Computed values

MgZnO2 (Pmc21) with 6.25% of the Mg sites occupied by W (1.3×10²¹ cm⁻³) (ordered alloy, periodic neutral dopants, undoped r2SCAN lattice parameters, site sym. m, w/o SOC) was studied in HSE06 on r2SCAN geometries (remark: not checked against measurements; another form is close in energy, and other methods may prefer it), where its calculated mean energy of the minority-spin W d level in the gap (above the valence band edge) equals 3.36 eV, its calculated bottom of the minority-spin W d level in the gap (above the valence band edge) equals 3.27 eV, its calculated top of the minority-spin W d level in the gap (above the valence band edge) equals 3.44 eV, its filling of the minority-spin W d level in the gap equals 100 % and its share on W of the minority-spin W d level in the gap equals 27 %.